At the r²SCAN+rVV10+SOC level, Sc on the Ta site (Sc_Ta) (14-fold site) in Al3Ta5 (#69) (1 in 20) shows a near-Fermi-level density of states (DOS, window half-width ≈ 0.4 eV) of 0.486 states/eV per atom.
At the MACE-MPA-0+D3(BJ) (machine-learned potential) level, GeHg2P4Sn (#82) shows a formation enthalpy of 0.1 eV per atom.
At the MEAM (force field) level, the (110) surface plane of Fe2MnNi3 (#38) (6.1 Å film) shows a surface energy of 2.1 J m⁻².
According to LDA, a (110) thin film of magnesium fluoride (MgF2) (about 10 Å thick, with H for the outermost F) has an electron affinity of 2.5 eV.
Experimentally, Cr2N (P-31m) has a work function of 3.45 eV (film, 298 K, ion-plasma coating on steel, glow-discharge cleaned, contact potential difference). According to PBEsol, the (10-10) surface plane of beta-dichromium nitride (#162) (12.3 Å film) has a work function of 4.4 eV.
According to PBEsol, SbVZr (#139) has a lowest zone-centre optic mode frequency (negative when imaginary) of 94.05 cm^-1.
According to BEEF-vdW, the (10-10) surface plane of CuGaLa (#189) (18.2 Å film) (remark: doubtful: it includes the strain energy of another functional's geometry) has a surface energy of 1.0 J m⁻².
Measurements on bulk YB2 (P6/mmm) find a band gap of 0 eV (metallic, no gap). According to HSE12, the (10-11) surface plane of AlB2-type yttrium diboride (#191) (20.5 Å film) has a calculated band gap of 0.0 eV.
At the HSE06 level, a neutral O vacancy (4-fold site) in BaPbHgO2Br2 (Cm) (28-atom cell) shows a calculated largest spacing between adjacent energy levels near the Fermi level of 3.176 eV and a calculated highest occupied to lowest unoccupied eigenvalue gap of 3.176 eV.
According to RS-DDH, As2Ba4CsRb3Sb2 (#107) has a calculated band gap of 1.5 eV.
According to HSE06, Ca3Ag2Al7 (R-3m) has a near-Fermi-level density of states (DOS, window half-width ≈ 0.4 eV) of 0.323 states/eV per atom.
According to HSE06, the (110) surface plane of CaRh2Y (#123) (7.1 Å film) has a calculated band gap of 0.0 eV.
At the PBEsol level, Ag on the Hf site (Ag_Hf) (13-fold site) in Hf5Te4 (#87) (1 in 15) shows a substitution energy E_sub of 1.7 eV.
At the r2SCAN level, the (110) surface plane of Cd2PoS (#122) (8.9 Å film) shows a calculated direct band gap of 1.490 eV.
At the r2SCAN level, a neutral vacancy on the Nb sublattice (V_Nb) in ordered Ta0.5Nb0.5Ru3 (#139) (32-atom cell, from the pure elements) shows a formation enthalpy of 4.3 eV.
At the HSE06+D3(BJ) level, Ga3InS2Te2 (#6) (remark: doubtful: it includes the strain energy of another functional's geometry) shows an alloy formation enthalpy from the R3m parent compounds Ga2TeS and In2TeS of 41.37 meV/atom.
At the r²SCAN+D3(BJ) level, PtS6Sn2 (#12) (remark: doubtful) shows a directionally averaged hole effective mass (harmonic mean) of 0.845 m₀.
At the HSEsol+SOC level, the (11-20) surface plane of HfN3NbTi (#156) (4.6 Å film) shows a work function of 3.5 eV.
According to PBEsol, the (010) surface plane of HfN5Ti2Zr2 (#71) (8.9 Å film) has a near-Fermi-level density of states (DOS, window half-width ≈ 0.2 eV) of 0.480 states/eV per atom.
At the PBEsol level, the (001) surface plane of SeTe (#19) (16.8 Å film) shows a surface energy of 0.1 J m⁻².
According to PBEsol, the (110) surface plane of ordered MoGe0.5Si1.5 (#99) (4.6 Å film) has a surface energy of 2.2 J m⁻².
At the HSE06 level, the (110) surface plane of Cr5V4 (#139) (12.2 Å film) shows a calculated band gap of 0.0 eV.
According to r2SCAN, a (001) thin film of AsTi2 (about 14 Å thick, with Zr for the outermost Ti) has a work function of 3.4 eV.
According to HSE12s, the (100) surface plane of magnesium sesquicarbide (Mg2C3) (#58) (10.5 Å film) has a valence band maximum below the vacuum level of 5.1 eV.